* CuCo2Ti2 (101) surface in P4/mbm, #127, 10.5 Å film: HSE06 E_vac − EF 3.69 eV
* Ti2Au2AlIn in Amm2: HSE06 mixing enthalpy with respect to P63/mmc TiAuAl and P63/mmc TiAuIn 26.52 meV/atom
* Hf2O in Pnnm, #58, Se_O center, 1 in 8: LDA (remark: doubtful: it includes the strain energy of another functional's geometry) energy of substitution 6.12 eV
* ErSeI in Pmmn, #59: rVV10 (remark: not the ground state) spin polarization near the Fermi level -82.28 %, largest on-site spin moment 2.765 μ_B
* ordered In0.75Ga0.25Te in Pmmm, #47, Te_i[0] center, 32-atom cell, from the pure elements: r2SCAN (remark: doubtful: it includes the strain energy of another functional's geometry) formation enthalpy 2.57 eV
* vanadium(IV) oxide (110) surface in Cmcm, #63, 9.3 Å film: r2SCAN CBM depth below vacuum 4.32 eV
* Sn3HfS8 in Pm, #6, Nb_Sn center (site 2 of 3), 1 in 6: rVV10 energy of substitution -2.06 eV
* NiAgS2 in P63/mmc, #194: SG4 D(E) averaged from about 0.2 eV below to about 0.2 eV above EF 0.641 states/eV per atom
* Sr2PoS in P4/mmm, #123: PET-MAD-S 1.6 (machine-learned potential) Debye temperature from elastic constants 232.6 K
* MoWS2Te2 in Pm, #6, two-dimensional (2D) nanosheet, 2 layers: rev-vdW-DF2 calculated VBM–CBM gap 0.00 eV
* Al3Pt4La2Si in P-4m2, #115, Au_Pt center (site 1 of 3), 1 in 16: r²SCAN+rVV10 D(E) averaged from about 0.4 eV below to about 0.4 eV above EF 0.551 states/eV per atom
* Zr2Hf4CN5 (010) surface in C2/m, #12, 4.8 Å film: HSE06 calculated VBM–CBM gap 0.00 eV